DFT results

According to transition-state theory on rev-vdW-DF2//r2SCAN+rVV10, the reaction N-H* + WF6 → N-WF5* + HF at a full inhibitor layer of acetylacetone (enol) (bound by Hacac + NH2* → C5H7O2* + NH3; 3.4 per nm²), less one molecule per cell, on amorphous Si3N4 with 4.3 NH2 and 4.3 NH per nm² (1.16 nm² cell, gas at 10 Pa) (remark: not checked against measurements; from a constrained structure, not a true saddle; its edge-sharing tetrahedra may be unusually reactive; one patch of a glass that a learned potential made; the slab has a lower form; with estimated vibrations) has a log10 of the net rate per site in s⁻¹ at 250 °C, ignoring competing reactions of -11.5, a log10 of the net rate per site in s⁻¹ at 400 °C, ignoring competing reactions of -8.7 and a log10 of the net rate per site in s⁻¹ at 550 °C, ignoring competing reactions of -6.9.